crystal  space group  theory  remark  formation energy [eV per atom]
Al2Tl2OSe3  P3m1  HSE06  -  -0.83
OsC4O4  Ibam  rVV10  -  -0.78
CoRh3Sn8  P422, no. 89  HSE06  -  -0.34
KAgPbF6  P312, no. 149  r2SCAN  -  -2.16
Hf4PtZn  Cmmm, no. 65  PBEsol  -  -0.47
Na2Li2BaP2  R-3m, no. 166  LDA  doubtful: it includes the strain energy of another functional's geometry  -0.70
HfInTe2  R-3m, no. 166  SevenNet-l3i5 (machine-learned potential)  -  -0.52
CuAgB2O4  C2, no. 5  MACE-MPA-0+D3(BJ) (machine-learned potential)  -  -1.57
TlCdRhF6  P312, no. 149  HSE06  -  -2.03
NaZnBi  P63mc, no. 186  r2SCAN  doubtful: it includes the strain energy of another functional's geometry  -0.29
Y2Ga2AlSb5  R3m  r2SCAN+D3(BJ)  -  -0.35
Zn3Ge5  R-3m, no. 166  AM05  doubtful: it includes the strain energy of another functional's geometry  0.23
YVS4  I41/amd, no. 141  vdW-DF-cx  doubtful: it includes the strain energy of another functional's geometry  -1.33
CaYAuAg  F-43m, no. 216  r2SCAN  -  -0.59
Cs2GaScO4  P2/m, no. 10  MACE-MPA-0 (machine-learned potential)  -  -2.05
Ag4SiGeS6  Cm  LDA  -  -0.36
YInGa2N4  I-4, no. 82  PBEsol  -  -0.61
AgAlGeSeS3  P1, no. 1  r2SCAN+D3(BJ)  doubtful: it includes the strain energy of another functional's geometry  -0.70
Fr3Cs2HBr4  C2/m, no. 12  PBEsol  -  -1.49
SrCaZr2O6  Imm2, no. 44  HSE06  -  -3.40
Sr2LaAl9  R-3m  r2SCAN  -  -0.31
Sn2Zn3O5  R3m, no. 160  HSE06  -  -1.15
Pt3Pd6Tl2Cd  C2/m, no. 12  rVV10  doubtful: it includes the strain energy of another functional's geometry  -0.12
Li2ZnSi  F-43m  r2SCAN  -  -0.31